Q: What does DFT-PBEsol give for Cr2CAs (P63/mmc)?
A: The V/N is 11 Å3/atom.

Task: estimate the DFT-r2SCAN result for HfRuB2 (Pnma).
Answer: V/N 11 Å3/atom

Q: What does r2SCAN+rVV10 give for Zr2SiSe6 (P2_1/c)?
A: The ρ is 4.87 g/cm³, the ΔE vs. competing phases is 5 meV per atom and the atomization energy per atom is 4.88 eV atom⁻¹.

Task: estimate the r2SCAN+U result for BaNi2TiO6 (C2/m).
Answer: ρ 5.72 g/cm³, ΔE vs. competing phases 41 meV per atom and electronic DOS g(EF) 0.13 per eV per atom